First-principles data

Q: What does DFT (r2SCAN) give for As substituting for Si at the coincidence interface of tetragonal WSi$_2$(110) with N-terminated TiN(111) (most stable site, one solute atom per 0.71 nm², matched at 4:9 surface cells, rotated by 0.2°, TiN strained by 1.2% and 0.4%) (remark: an idealized interface, with no sites tried inside the TiN)?
A: The nearest Si neighbour distance from the As solute is 2.61 Å, the nearest W neighbour distance from the As solute is 2.63 Å, the nearest N neighbour distance from the As solute is 3.50 Å, the QTAIM charge of the As solute is -0.45 e and the atomic volume of the As solute (Voronoi) is 16.8 Å³.